DFT results

r²SCAN gives VWCrRh9 in R3m, no. 160 a mean Bader charge on vanadium atoms of 1.30 e, a mean Bader charge on tungsten atoms of 1.10 e, a mean Bader charge on chromium atoms of 1.01 e and a mean Bader charge on rhodium atoms of -0.38 e.
r²SCAN predicts that Hf2RhAu in P4/mmm, no. 123 has a N(E_F) with SOC of 0.78 per eV per atom.
r²SCAN gives La8Au2In in C2/m, no. 12 a formation energy per atom of -0.46 eV/atom.
r²SCAN predicts that YCuSe2 in Pnma, no. 62 has a 4d orbital population per Y atom (occupied states) of 1.8, a 3d orbital population per Cu atom (occupied states) of 9.8, an occupied Cu 3d band center relative to the valence band maximum of -1.91 eV, a 4p orbital population per Se atom (occupied states) of 4.8 and an occupied Se 4p band center relative to the valence band maximum of -3.04 eV.
r²SCAN gives BaMg5Al2 in Immm, no. 71 a K_0 of 37 GPa.
r²SCAN gives CaRh6GeAs3 in P-6m2 a C11 of 298 GPa, a C12 of 125 GPa, a C13 of 145 GPa, a C33 of 254 GPa and a C44 of 65.1 GPa.
r²SCAN predicts that Ti6NbIr5 in Immm, no. 71 has a reflectivity for light of wavelength 450 nm of 53 %, a reflectivity for light of wavelength 550 nm of 62 %, a reflectivity for light of wavelength 633 nm of 62 % and a reflectivity for light of wavelength 650 nm of 62 %.
r²SCAN+rVV10 predicts that La4CSb2 in I4/mmm, no. 139 has an orbital-resolved DOS at E_F for La 5d (eV⁻¹ per La atom) of 1.11, an orbital-resolved DOS at E_F for La 4f (eV⁻¹ per La atom) of 0.14, an orbital-resolved DOS at E_F for C 2p (eV⁻¹ per C atom) of 0.19, an orbital-resolved DOS at E_F for Sb 5s (eV⁻¹ per Sb atom) of 0.009 and an orbital-resolved DOS at E_F for Sb 5p (eV⁻¹ per Sb atom) of 0.11.
r²SCAN+U+rVV10 gives TlV2Cl6 in C2/m a saturation magnetization of 0.24 T and an electron spin polarisation at ε_F of 100 %.
r²SCAN+U+rVV10 shifted to the HSE06 gap predicts that MnF5 in P21, no. 4 has a RI (long-wavelength limit) of 1.99, an ε_∞ of 3.97, a refractive index at a wavelength of 589 nm of 2.35, a long-wavelength birefringence of 0.307, a birefringence value (Δn) at λ = 589 nm of 0.516 and a photon energy at which the direct absorption coefficient reaches 1 μm⁻¹ of 2.20 eV.
r²SCAN predicts that ZnSnO3 in R-3c, no. 167 has an average volume per atom of 11.4 Å³/atom.
r²SCAN predicts that RuPdGa2 in Fm-3m, no. 225 has a real permittivity ε′ at 633 nm of 3.4 and an imaginary permittivity ε″ at 633 nm of 14.
r²SCAN+rVV10 predicts that Tl2TiS4 in Pbca, no. 61 has a CBM effective mass of 3.10 m0.
r²SCAN predicts that Y4Ni4Bi3Sb5 in P-4m2 has a N(E_F) of 0.51 per eV per atom.
r²SCAN predicts that Ti2NbGe in P4/mmm, no. 123 has a 3d orbital population per Ti atom (occupied states) of 2.9, a barycentre of the filled part of the Ti 3d band referenced to the Fermi energy of -1.46 eV, a 4d orbital population per Nb atom (occupied states) of 4.6, a barycentre of the filled part of the Nb 4d band referenced to the Fermi energy of -1.58 eV, a 4s orbital population per Ge atom (occupied states) of 1.3 and a barycentre of the filled part of the Ge 4s band referenced to the Fermi energy of -9.24 eV.
r²SCAN+U predicts that Cs2LiWF6 in Pmmn, no. 59 has a magnetic moment of 0.30 μB/atom.
r²SCAN+U+rVV10 predicts that LiCaMnCl5 in C2/c, no. 15 has a conduction-band density-of-states effective mass of 2.2 m0, an effective density of states in the conduction band at 300 K of 8.5e+19 per cm³, a ΔE to next CB (same spin) of 0.08 eV, a valence-band hole effective mass of 8.3 m0, a density of states effective mass of holes of 6.7 m0 and an effective valence band density of states (300 K) of 4.4e+20 per cm³.
r²SCAN+rVV10 shifted to the HSE06 gap predicts that C18H10FeN6Ni in Pnnm, no. 58 has a refractive index for 589 nm light polarised parallel to the a-axis of 2.12, a refractive index at 589 nm for light polarized along b of 2.02 and an index of refraction along c at a wavelength of 589 nm of 1.81.
r²SCAN gives La2Co3CuGe4 in P-4m2 an average volume per atom of 17.3 Å³/atom.
r²SCAN predicts that Fe4Rh5 in I4/mmm, no. 139 has an unscreened free-carrier plasma energy ħω_p of 4.44 eV, a smallest eigenvalue of the unscreened plasma frequency tensor of 3.95 eV, an energy of the lowest plasmon mode of 23.98 eV, a quasi-static Q_LSPR (−ε_1/ε_2) at 633 nm of 0.19, a solar absorptance α_s (opaque) of 30 % and a T_lum (film thickness 10 nm) of 11 %.
r²SCAN gives Zr5SnSi2 in I4/mcm a calculated E_g (with SOC) of 0.00 eV.
r²SCAN+rVV10 gives C15H10BrClO2S in P-1, no. 2 a mean Bader charge on carbon atoms of 0.04 e, a mean Bader charge on hydrogen atoms of 0.08 e, a mean Bader charge on oxygen atoms of -1.24 e, a mean Bader charge on sulfur atoms of 1.41 e, a mean Bader charge on bromine atoms of -0.07 e and a mean Bader charge on chlorine atoms of -0.25 e.
r²SCAN gives Co4RhPd in F-43m, no. 216 (remark: metallic, and in good metals electrons carry most of the heat) a ratio of bulk modulus to shear modulus of 2.53, a longitudinal acoustic velocity of 5.62 km s⁻¹, a transverse elastic wave velocity v_t of 2.86 km s⁻¹, an average sound velocity of 3.21 km s⁻¹, a Θ_D of 414 K and a minimum lattice thermal conductivity κ_min of 1.2 W m⁻¹ K⁻¹.
r²SCAN+rVV10 gives CsAgPaSe3 in Cmcm a shortest Ag–Se distance of 2.61 Å, a shortest Pa–Se distance of 2.90 Å and a shortest Cs–Se distance of 3.59 Å.
r²SCAN predicts that Cs2K4Be2O5 in C2/m, no. 12 has an average QTAIM atomic volume of Cs of 33.3 Å^3, an average QTAIM atomic volume of K of 18.7 Å^3, an average QTAIM atomic volume of Be of 1.7 Å^3 and an average QTAIM atomic volume of O of 18.8 Å^3.
r²SCAN+rVV10 predicts that TiTaSe4 in C2/m, no. 12 has an imaginary part of the dielectric constant due to interband transitions at 0.5 eV of 17, an imaginary part of the dielectric constant due to interband transitions at 0.75 eV of 11, an imaginary part of the dielectric constant due to interband transitions at 1 eV of 12, an imaginary part of the dielectric constant due to interband transitions at 1.25 eV of 14, an imaginary part of the dielectric constant due to interband transitions at 1.5 eV of 13 and an imaginary part of the dielectric constant due to interband transitions at 2 eV of 6.4.
r²SCAN predicts that ordered MnFe2Ge0.5Si0.5 in P-4m2, no. 115 has a ρλ product along the least favorable axis of 10.7 ×10⁻¹⁶ Ω m² and a spin polarization P of the electric current of 62 %.
r²SCAN gives AuTaS2 in P-6m2, no. 187 a reflectivity for light of wavelength 450 nm of 26 %, a reflectivity for light of wavelength 550 nm of 42 %, a reflectivity for light of wavelength 633 nm of 44 % and a reflectivity for light of wavelength 650 nm of 44 %.
r²SCAN gives SrRh2Sn2 in P4/nmm, no. 129 an average QTAIM atomic volume of Sr of 18.8 Å^3, an average QTAIM atomic volume of Rh of 23.7 Å^3 and an average QTAIM atomic volume of Sn of 22.3 Å^3.
r²SCAN predicts that ScZr2Ru5B2 in P4/mbm, no. 127 has a wavelength of the reflectance dip of 660 nm and a dip reflectance of 44 %.
HSE gives C14H12F2N2O3 in P-1 a calculated energy band gap of 4.15 eV.
r²SCAN gives Li4Pt2PbGe in P-4m2, no. 115 a shortest Li–Pt distance of 2.57 Å, a shortest Pt–Ge distance of 2.57 Å, a shortest Li–Li bond length of 2.59 Å and a shortest Li–Pb distance of 2.83 Å.